DFT results

Task: estimate the r2SCAN meta-GGA result for a Ga atom (bonded to 5 O; 3.26 Å from the defect) at an O vacancy holding two H (charge 0; as two H on metals; the missing O was bonded to 2 In, 1 Ga and 1 Zn; nearest metals Ga at 1.7 Å, Zn at 2.0 Å, In at 2.2 Å, In at 2.6 Å and Zn at 3.3 Å) in amorphous InGaZnO4 (cooled at 3 K/ps) (remark: not checked against measurements; a learned potential made the glass; with the core hole its sign may differ).
Answer: initial-state Ga 1s core-level shift (CLS) from the mean Ga binding energy in the defect-free film 0.19 eV and defect-induced initial-state shift in the Ga 1s binding energy of the same atom -0.12 eV

Task: estimate the r2SCAN meta-GGA result for a Ga atom (bonded to 4 O; to 5 O without the defect; 2.61 Å from the defect) at an O vacancy (charge +2; the missing O was bonded to 3 Ga; nearest metals Ga at 2.6 Å, Ga at 2.8 Å, Ga at 2.8 Å, Ga at 3.0 Å and Ga at 3.2 Å) in amorphous Ga2O3 (a-Ga2O3) (remark: not checked against measurements; a learned potential made the glass; without the cell's charged background, about 0.2 eV higher per unit of positive charge; with the core hole its sign may differ).
Answer: initial-state Ga 1s core-level shift (CLS) from the mean Ga binding energy in the defect-free film 0.48 eV and defect-induced initial-state shift in the Ga 1s binding energy of the same atom 0.06 eV